DFT results

According to r²SCAN, a substitutional fluorine impurity at the sulfur site paired with a substitutional selenium impurity at the sulfur site (FS–SeS) in 2H-MoS₂ (space group P6₃/mmc, no. 194) (polytype 2H, measured unit-cell dimensions, charge q = +1) (remark: such values missed their lab check, which had only other elements) has a molybdenum 3d initial-state core-level shift (CLS) in binding energy with respect to the pristine crystal, for the one atom with the lower value among 2 inequivalent types 3.6 Å from the center of the defect of 0.33 eV, an initial-state Mo 3d core-level binding energy shift relative to the pristine crystal for an atom 3.6 Å from the defect center (higher value of 2 inequivalent site types at that distance) of 0.72 eV, a sulfur 2p initial-state chemical shift in binding energy, referenced to the perfect lattice and averaged over the 2 atoms in the lower-valued of 2 distinct sets lying 4.1 Å from the centre of the defect of 0.40 eV, an initial-state S 2p core-level binding energy shift relative to the pristine crystal, averaged over 2 atoms at 4.1 Å from the defect center (higher value of 2 inequivalent site types at that distance) of 0.48 eV, a S 2p ΔBE (initial state, defective minus perfect crystal, 2-atom average at 4.2 Å from the defect center) of 0.33 eV and an initial-state shift in S 2p core-electron binding energy (ΔCEBE) from its perfect-crystal value, for a single atom 4.7 Å from the defect center of 0.39 eV.